compound; space group; case; theory; remark; result
Li4PtIn; P6/mmm; -; r2SCAN; -; magnetic moment per atom 0.00 Bohr magnetons per atom
RbCoO2; R-3m; -; r2SCAN+rVV10; -; cell volume per atom 11.8 A^3/atom
rhodium monohydride (RhH); Fm-3m; (111)-oriented surface, alt. termination; r2SCAN; -; surface energy per unit area 1.27 J m-2
LiAgO2(110) surface; Cmme; -; r2SCAN+rVV10; -; ionization potential 6.32 eV
CsK2BN2; I4/mmm; -; the study of doping limits (r2SCAN, against HSE06's band edges); -; E_F − E_V at the p-type doping limit 0.30 eV
LaRhH; Cmcm; (001) surface; r2SCAN+rVV10; -; work function φ 2.55 eV
SiC: 4H-SiC with 3 O added and 1 C removed, in charge state +2, structure cf0f6b; -; -; our DFT code (PBEsol); -; total energy change from the initial state -1.37 eV
ZIF-type Zn MOF with linker position 2 occupied by F and both 4 and 5 by H; -; -; our DFT code (PBE-D3); -; "optical refractive index 1.291; mass density (ρ) 0.958 g/cm3"
CsIr2PS; I4mm; -; PBE; -; ΔH_f -0.43 eV per atom
Ni31Ge6Si6; P321; -; r2SCAN; -; "formation energy ΔE_cp relative to the most competing phases 18 meV atom⁻¹; DOS(E_F) 0.62 per eV per atom"
Co2PbP2; I4/mmm; -; r2SCAN; -; ΔH_f -0.23 eV per atom
KCaP; Pnma; -; r2SCAN+rVV10; -; "ρ_calc 2.18 g/cm3; formation energy ΔE_cp relative to the most competing phases -72 meV atom⁻¹; cohesive energy E_c 3.20 eV per atom"
LuPtSn(110) surface; F-43m; -; r2SCAN+rVV10; -; work function φ 3.95 eV
BaZrRh5As2; P4/mmm; -; PBE; -; ΔH_f -0.80 eV per atom
Co2Ni3Al4; I4/mmm; -; r2SCAN; -; "ρ_calc 6.35 g/cm3; formation energy ΔE_cp relative to the most competing phases 38 meV atom⁻¹; cohesive energy E_c 4.73 eV per atom; DOS(E_F) 0.55 per eV per atom"
beryllium-doped BP with a dopant concentration of 10^17 cm⁻³, grown at 1100 °C and anion share 0.5; -; -; our DFT code (r2SCAN); an upper limit; log10 of the compensating charge concentration in cm⁻³ 12
ε-zinc hydroxide; -; -; r2SCAN; -; magnetic moment per atom 0.00 Bohr magnetons per atom
V2ReTc; Fm-3m; -; r2SCAN+rVV10; -; cell volume per atom 13.6 A^3/atom
Ra2BaZrO5; P4/mmm; -; r2SCAN; -; formation energy ΔE_cp relative to the most competing phases 15 meV atom⁻¹
CsKMg2F6; Fm-3m; -; r2SCAN; -; "hole self-trapping energy 1.09 eV; depth of the hole polaron level 3.96 eV"
EuRh2As2(001) surface; I4/mmm; -; r2SCAN; -; "activation barrier E_a for dissociative adsorption of H2(g) calculated with the r2SCAN functional 0.72 eV; E_ads(dissociated H2, adjacent fragments, r2SCAN) -0.39 eV; transition-state energy E_TS for dissociative adsorption of H2 (r²SCAN) 0.72 eV"
zinc-doped GaP with a dopant concentration of 10^18.75 cm⁻³, annealed at 350 °C after growth at 550 °C, an anion share of 0.5 and a hydrogen partial pressure of 10^−3.5 bar; -; -; VASP (PBEsol with hybrid band edges); -; "log10 hole carrier concentration (cm-3) 18.11; acceptor depth 0.0451 eV; log10 of the compensating charge concentration in cm⁻³ 18.11; chemical-potential supersaturation 0.0244 eV"
BaPtCd; P4/nmm; -; r2SCAN; -; ΔH_f -0.66 eV per atom
ClV⁺ in 3C-SiC with side Sn and back Sn at (+2, +2, −2)% strain; -; -; our DFT code (PBE, 216 sites); -; "axial ZFS parameter 767.8 MHz; A_iso(¹³C, C1) 81.4 MHz; ¹³C anisotropic hyperfine parameter b (C1 site) 19.2 MHz"
YSnF7; P21/c; -; r2SCAN; -; magnetic moment per atom 0.00 Bohr magnetons per atom
BiRu2Mo4Se8; P-1; -; r2SCAN+rVV10; -; "ρ_calc 7.62 g/cm3; formation energy ΔE_cp relative to the most competing phases 125 meV atom⁻¹; cohesive energy E_c 4.59 eV per atom; DOS(E_F) 0.46 per eV per atom"
LaTaO4; I41/a; -; r2SCAN; -; formation energy ΔE_cp relative to the most competing phases 18 meV atom⁻¹
lucabindiite (KAs4O6Cl); -; -; DD-r2SCANH with spin-orbit coupling; -; calculated energy gap 5.80 eV
CsTlSnCl6(111) surface; F-43m; against: GaAs; band alignment (HSE06, as a correction to r2SCAN+rVV10); -; "ΔE_c relative to GaAs (HSE06) -0.28 eV; HSE06 VBO for holes coming from GaAs 2.65 eV; HSE06 limiting barrier height for carriers from GaAs -0.28 eV"
CsCd; R-3m; -; r2SCAN+rVV10; -; magnetic moment per atom 0.00 Bohr magnetons per atom
NpAu2Si2; I4/mmm; -; r2SCAN; -; magnetic moment per atom 0.00 Bohr magnetons per atom
CsTlF2(111) surface; P21/m; -; r2SCAN+rVV10; -; ionization potential 5.23 eV